Within ωB97M-V/SMD//B3LYP-D4 with 12 explicit outer waters and a learned potential's vibrations, the aqueous conversion of [Sc(C2HO4)(H2O)5]²⁺ (capped trigonal prismatic, singlet, ligand bound by 2 carboxyl O, protonated at carboxyl O) to [Sc(C2HO4)(H2O)7]²⁺ (square antiprismatic, singlet, ligand bound by 1 carboxyl O, protonated at carboxyl O) (balanced by liquid water; ligand, in any protonation state: oxalate) (remark: not checked against measurements; unsure by about 10 kJ/mol) is found to have a standard Gibbs free energy change at 25 °C of 35.0 kJ/mol. the aqueous conversion of [Pb(SO4)(OH)(H2O)]⁻ (distorted trigonal pyramidal, singlet, ligand bound by 1 sulfuryl O) to [Pb(SO4)(OH)(H2O)2]⁻ (seesaw, singlet, ligand bound by 1 sulfuryl O) (balanced by liquid water; ligand, in any protonation state: sulfate) was studied in ωB97M-V/SMD//B3LYP-D4 with no outer waters (remark: not checked against measurements), where its standard Gibbs free energy change at 25 °C equals 13.7 kJ/mol. Within LC-ωPBE-D3(BJ)/SMD//B3LYP-D4 with no outer waters, the aqueous conversion of [Ce(C4H5NO4)(H2O)6]⁺ (tricapped trigonal prismatic, doublet, ligand bound by 1 amine N and 2 carboxyl O) to [Ce(C4H5NO4)(H2O)5]⁺ (dodecahedral, doublet, ligand bound by 1 amine N and 2 carboxyl O) (balanced by liquid water; ligand, in any protonation state: L-aspartate) (remark: not checked against measurements) is found to have a standard Gibbs free energy change at 25 °C of -7.0 kJ/mol. the aqueous conversion of [WO2(C2H2O3)(OH)]⁻ (distorted square pyramidal, singlet, ligand bound by 1 alcohol O and 1 carboxyl O) to [WO2(C2H2O3)(OH)(H2O)]⁻ (octahedral, singlet, ligand bound by 1 alcohol O and 1 carboxyl O) (balanced by liquid water; ligand, in any protonation state: glycolate) was studied in LC-ωPBE-D3(BJ)/SMD//B3LYP-D4 with no outer waters (remark: not checked against measurements), where its standard Gibbs free energy change at 25 °C equals 17.8 kJ/mol. Within r2SCAN-D4/SMD//B3LYP-D4 with no outer waters, the aqueous conversion of [Bi(NH2OH)(OH)(H2O)6]²⁺ (distorted dodecahedral, singlet, ligand bound by 1 amine N, protonated at O on N) to [Bi(NH2OH)(OH)(H2O)4]²⁺ (octahedral, singlet, ligand bound by 1 O on N, protonated at amine N) (balanced by liquid water; ligand, in any protonation state: hydroxylamine) (remark: not checked against measurements) is found to have a standard Gibbs free energy change at 25 °C of -16.5 kJ/mol. Within r2SCAN-D4/SMD//B3LYP-D4 with no outer waters, the aqueous conversion of [WO(C2H3O2)(OH)2(H2O)2] (distorted octahedral, doublet, ligand bound by 1 carboxyl O) to [WO(C2H4O2)(OH)3] (trigonal bipyramidal, doublet, ligand bound by 1 carboxyl O, protonated at carboxyl O) (balanced by liquid water; ligand, in any protonation state: acetate) (remark: not checked against measurements) is found to have a standard Gibbs free energy change at 25 °C of 9.4 kJ/mol. Within r2SCAN-D4/SMD//B3LYP-D4 with no outer waters, the aqueous conversion of [Hf(C2H3O2)2(OH)3(H2O)]⁻ (pentagonal bipyramidal, singlet, ligand bound by 3 carboxyl O) to [Hf(C2H3O2)2(OH)3(H2O)]⁻ (octahedral, singlet, ligand bound by 2 carboxyl O) (ligand, in any protonation state: acetate) (remark: not checked against measurements) is found to have a standard Gibbs free energy change at 25 °C of -6.0 kJ/mol. the aqueous conversion of [Ba(C2H7O7P2)(H2O)6]⁺ (dodecahedral, singlet, ligand bound by 2 phosphoryl O, protonated at alcohol O and phosphoryl O ×3) to [Ba(C2H7O7P2)(H2O)5]⁺ (dodecahedral, singlet, ligand bound by 1 alcohol OH and 2 phosphoryl O, protonated at coordinated alcohol O and phosphoryl O ×3) (balanced by liquid water; ligand, in any protonation state: 1-hydroxyethane-1,1-diphosphonate) was studied in r2SCAN-D4/SMD//B3LYP-D4 with no outer waters (remark: not checked against measurements), where its standard Gibbs free energy change at 25 °C equals 4.1 kJ/mol. the aqueous conversion of [Ni(HO2)(H2O2)(O2)(H2O)3] (octahedral, quartet, ligand bound by 2 O and 1 OH, protonated at O ×2 and coordinated O) to [Ni(HO2)(H2O2)(O2)(H2O)2] (square pyramidal, doublet, ligand bound by 2 O and 1 OH, protonated at O ×2 and coordinated O) (balanced by liquid water; ligand, in any protonation state: peroxide) was studied in ωB97M-V/SMD//B3LYP-D4 with no outer waters (remark: not checked against measurements; a ligand is largely a radical, so the oxidation state is only formal), where its standard Gibbs free energy change at 25 °C equals 30.4 kJ/mol. the aqueous conversion of [Ti(H3SiO4)2(OH)3(H2O)]⁻ (octahedral, singlet, ligand bound by 2 O, protonated at O ×6) to [Ti(H3SiO4)2(OH)3]⁻ (trigonal bipyramidal, singlet, ligand bound by 2 O, protonated at O ×6) (balanced by liquid water; ligand, in any protonation state: silicate) was studied in r2SCAN-D4/SMD//B3LYP-D4 with no outer waters (remark: not checked against measurements), where its standard Gibbs free energy change at 25 °C equals -6.4 kJ/mol. Within r2SCAN-D4/SMD//B3LYP-D4 with no outer waters, the aqueous conversion of [Ga(C6H12NO4)(H2O)2]²⁺ (octahedral, singlet, ligand bound by 2 alcohol OH, 1 amine N and 1 carboxyl O, protonated at coordinated alcohol O ×2) to [Ga(C6H12NO4)(H2O)3]²⁺ (octahedral, singlet, ligand bound by 1 alcohol OH, 1 amine N and 1 carboxyl O, protonated at alcohol O and coordinated alcohol O) (balanced by liquid water; ligand, in any protonation state: bicinate) (remark: not checked against measurements) is found to have a standard Gibbs free energy change at 25 °C of 3.2 kJ/mol. the aqueous conversion of [Cr(C2H7O7P2)(H2O)5]²⁺ (octahedral, quartet, ligand bound by 1 phosphoryl O, protonated at alcohol O and phosphoryl O ×3) to [Cr(C2H7O7P2)(H2O)4]²⁺ (octahedral, quartet, ligand bound by 2 phosphoryl O, protonated at alcohol O and phosphoryl O ×3) (balanced by liquid water; ligand, in any protonation state: 1-hydroxyethane-1,1-diphosphonate) was studied in ωB97M-V/SMD//B3LYP-D4 with no outer waters (remark: not checked against measurements), where its standard Gibbs free energy change at 25 °C equals -12.0 kJ/mol. Within LC-ωPBE-D3(BJ)/SMD//B3LYP-D4 with no outer waters, the aqueous conversion of [Ge(C6H4O2)(H2O)] (trigonal pyramidal, singlet, ligand bound by 2 phenolic O) to [Ge(C6H4O2)(H2O)2] (seesaw, singlet, ligand bound by 2 phenolic O) (balanced by liquid water; ligand, in any protonation state: catecholate) (remark: not checked against measurements) is found to have a standard Gibbs free energy change at 25 °C of 13.3 kJ/mol. the aqueous conversion of [VO(C6H4O2)(H2O)3] (distorted octahedral, doublet, ligand bound by 2 phenolic O) to [VO(C6H4O2)(H2O)2] (square pyramidal, doublet, ligand bound by 2 phenolic O) (balanced by liquid water; ligand, in any protonation state: catecholate) was studied in LC-ωPBE-D3(BJ)/SMD//B3LYP-D4 with no outer waters (remark: not checked against measurements), where its standard Gibbs free energy change at 25 °C equals -8.6 kJ/mol. the aqueous conversion of [Sc(C2H7O7P2)(H2O)6]²⁺ (square antiprismatic, singlet, ligand bound by 2 phosphoryl O, protonated at alcohol O and phosphoryl O ×3) to [Sc(C2H7O7P2)(H2O)7]²⁺ (square antiprismatic, singlet, ligand bound by 1 phosphoryl O, protonated at alcohol O and phosphoryl O ×3) (balanced by liquid water; ligand, in any protonation state: 1-hydroxyethane-1,1-diphosphonate) was studied in PBE0-D3(BJ)/SMD//B3LYP-D4 with no outer waters (remark: not checked against measurements), where its standard Gibbs free energy change at 25 °C equals 16.6 kJ/mol. the aqueous conversion of [Fe(C2H4NO2)3] (distorted octahedral, sextet, ligand bound by 3 amine N and 3 carboxyl O) to [Fe(C2H4NO2)2(C2H5NO2)(OH)] (octahedral, sextet, ligand bound by 2 amine N and 3 carboxyl O, protonated at amine N) (balanced by liquid water; ligand, in any protonation state: glycinate) was studied in r2SCAN-D4/SMD//B3LYP-D4 with no outer waters (remark: not checked against measurements), where its standard Gibbs free energy change at 25 °C equals 14.0 kJ/mol.